Task: estimate the r2SCAN+rVV10 result for a CuInP2S6-type monolayer of CuGaP2Se6 in its polar form (the polar form is taken with its dipole pointing up, in an applied vertical field D/ε0, positive upward, atoms held fixed, steps are vacuum above minus below, without the applied field's own drop) (remark: not checked against measurements).
Answer: electrostatic potential step Δφ at 2 V/nm 1447.8 mV